Simulation summary

| Formula | Symmetry | Functional | Remark | Formation energy per atom [eV per atom] |
|---|---|---|---|---|
| HgZn₅S₄Te₂ | Cm, no. 8 | HSE06 | - | -0.68 |
| CsKPdC2 | P3m1 | PBEsol | - | 0.07 |
| gittinsite (CaZrSi₂O₇) | - | MACE-MPA-0 (machine-learned potential) | - | -3.23 |
| Ge₃SeTe₂ | Immm, no. 71 | PBEsol | - | -0.12 |
| V₂Fe₃Al | P4/mmm, no. 123 | WC | doubtful: it includes the strain energy of another functional's geometry | -0.30 |
| YAu₂Mg₂ | I4/mmm, no. 139 | r2SCAN | - | -0.67 |
| Cu2HgSnSe2Te2 | C2 | mBEEF | doubtful: it includes the strain energy of another functional's geometry | -0.24 |
| Mn4Zn3GaGe4 | Amm2 | PBEsol | - | -0.10 |
| Ag₃VTe₄ | P4̄3m, no. 215 | LDA | - | -0.08 |
| Mg₂Hg₃STe₄ | R3m, no. 160 | vdW-DF-cx | doubtful: it includes the strain energy of another functional's geometry | -0.37 |
| CoCuAl2 | Fm-3m | optB88-vdW | - | -0.34 |
| Pb₄CdHgS₄Se₂ | P1, no. 1 | MS1 | - | -0.40 |